1. TiNbOs2 in #225: PBE atomic volume 15.5 A^3/atom
2. CsCuBr3 in #139: HSEsol computed lowest direct bandgap 0.70 eV, theoretical density 4.83 g/cc, energy relative to the most stable decomposition products 19 meV/atom
3. Ag3SI in R3: r²SCAN+rVV10 theoretical density 6.97 g/cc, energy relative to the most stable decomposition products 21 meV/atom, energy of cohesion 2.96 eV atom⁻¹ [measured: Ag3SI (β, Pm-3m): density 6.86 g/cm³ (single crystal, measured density)]
4. OsNCl4 in #36: r2SCAN net magnetization 0.00 μB per atom
5. Rb2CeBr4F2 in #12: r2SCAN atomic volume 33.6 A^3/atom
6. CoPtO4 in #43: r2SCAN ΔEf -0.85 eV atom⁻¹
7. PtTcF8 in #5: r2SCAN theoretical density 5.67 g/cc, energy of cohesion 3.81 eV atom⁻¹
8. Mg2FeWO6 in #1: r²SCAN+U ΔEf -2.37 eV atom⁻¹
9. HfMoO4(SeO3) in #1: r²SCAN+D4 theoretical density 4.76 g/cc, energy relative to the most stable decomposition products 34 meV/atom
10. CsNa2Pb2Cl7 in #139: r2SCAN computed VBM–CBM gap 2.68 eV
11. CsLiTeO4 in I-4: HSE06 net magnetization 0.00 μB per atom
12. GdYSeS in #160: r2SCAN ΔEf -2.15 eV atom⁻¹